Simulation summary

Calculations on an O atom (neighbours Ga at 1.85 Å (which has 4 O), Ga at 1.91 Å (3 O), Zn at 1.94 Å (4 O); 3.21 Å from the defect) at an O vacancy (charge 0; the missing O was bonded to 3 Ga; nearest metals Ga at 1.4 Å, Ga at 1.7 Å, Ga at 2.4 Å, Zn at 3.4 Å and Zn at 3.7 Å) in amorphous Ga-Zn-O with Ga:Zn = 1:2 (smeared by 1 eV, energy axis anchored to the peak position measured for ZnO) with r2SCAN with half a core hole (remark: such values missed their lab check; a learned potential made the glass; includes a lasting rearrangement of the glass) yield a leading-edge position of the O K-edge XAS at σ_abs = 0.25 Mb of 532.51 eV, a center of mass of the O K-edge XAS spectrum between 528 and 548 eV of 538.96 eV and an E_peak of the O K-edge absorption (single peak) of 536.3 eV.

Calculations on an O atom (neighbours Ga at 1.81 Å (which has 4 O), Zn at 1.94 Å (4 O), In at 2.01 Å (5 O)) in amorphous In-Ga-Zn oxide (In:Ga:Zn = 1:4:1) (defect-free, quenched sample 3, 1 eV broadening, energy scale calibrated to ZnO's measured peak) with LAK with a full core hole on r2SCAN geometries (remark: such values missed their lab check; a learned potential made the glass) yield a leading-edge position of the O K-edge XAS at σ_abs = 0.25 Mb of 531.92 eV, a center of mass of the O K-edge XAS spectrum between 528 and 548 eV of 538.72 eV, an O K-edge XANES peak energy (peak 1 of 2) of 535.8 eV and a photon energy of O K-edge absorption peak 2 of 2 of 538.2 eV.

Calculations on an O atom (of a hydroxyl; neighbours Zn at 2.00 Å (which has 4 O), Zn at 2.11 Å (4 O), Zn at 2.14 Å (4 O); H at 0.972 Å; 0.97 Å from the defect) at interstitial H (charge +1; as a hydroxyl; nearest metals Zn at 2.4 Å, Zn at 2.5 Å, Zn at 2.5 Å, Zn at 2.6 Å and Zn at 2.6 Å) in amorphous Ga-Zn-O with Ga:Zn = 1:5 (smeared by 1 eV, energy axis anchored to the peak position measured for ZnO) with r2SCAN with a full core hole (remark: such values missed their lab check; a learned potential made the glass) yield a leading-edge position of the O K-edge XAS at σ_abs = 0.25 Mb of 533.56 eV, a center of mass of the O K-edge XAS spectrum between 528 and 548 eV of 539.24 eV, an O K-edge XANES peak energy (peak 1 of 3) of 535.0 eV, a photon energy of O K-edge absorption peak 2 of 3 of 538.8 eV and an O K-edge XANES peak position (peak 3 of 3) of 545.0 eV.

Calculations on an O atom (neighbours Zn at 1.99 Å (which has 4 O), In at 2.03 Å (4 O), In at 2.09 Å (6 O)) in InGaZnO₄ (amorphous, quench rate = 270 K/ps) (quenched structure 7, no defects, broadening of 1 eV, energy axis shifted so the ZnO peak matches experiment) with r2SCAN with half a core hole (remark: such values missed their lab check; a learned potential made the glass) yield a leading-edge position of the O K-edge XAS at σ_abs = 0.25 Mb of 530.87 eV, a center of mass of the O K-edge XAS spectrum between 528 and 548 eV of 538.21 eV, an O K-edge XANES peak energy (peak 1 of 2) of 535.6 eV and a photon energy of O K-edge absorption peak 2 of 2 of 537.9 eV.